DFT results

Calculations on an O atom (in CoHO2; bonded to O and Co; accepting an H bond from O) of the adsorbed product of the step O-Co(C5H5)* + H2O2 → O-Co(OOH)* + CpH (earlier: CoCp2 binds at O-H and loses Cp as CpH) on (101) face of alpha-cristobalite SiO<sub>2</sub> carrying 4.9 hydroxyls per square nanometre as single silanols (coverage 0.61 per nm²) with r2SCAN ΔSCF on r2SCAN+rVV10 geometries (remark: its lab check passed, but had no case like this; the product may have lower forms) yield an O 1s binding energy (referenced to the vacuum level of the adsorbate-free surface, calibrated to one measured line) of 537.79 eV, an O 1s core-level shift with respect to the substrate line of -0.18 eV, an O 1s XPS shift due to initial-state effects, measured from the substrate's own peak of 0.59 eV and an O 1s final-state shift vs. the substrate line of -0.77 eV.
With r2SCAN ΔSCF on r2SCAN+rVV10 geometries, we obtain for a surface O atom (bonded to Hf, and to Zr of the adsorbate; 0.1 Å above the adsorbate-free surface's top heavy atom) beside the adsorbed product of the step O-H* + O-Zr(OH)3* → (O)2Zr(OH)2* + H2O (earlier: ZrCl4 binds at O-H and loses Cl as HCl, then H2O replaces the grafted group's Cl with OH, releasing HCl (three times)) on HfO<sub>2</sub>(-111) (monoclinic, hydroxylated, 2.3 terminal OH nm⁻² + 2.3 bridging OH nm⁻²) (coverage 0.76 per nm²) (remark: its lab check passed, but had no case like this; the product may have lower forms) an O 1s binding energy (referenced to the vacuum level of the adsorbate-free surface, calibrated to one measured line) of 535.04 eV, an O 1s core-level shift with respect to the substrate line of -0.17 eV, an O 1s XPS shift due to initial-state effects, measured from the substrate's own peak of -0.32 eV and an O 1s final-state shift vs. the substrate line of 0.15 eV.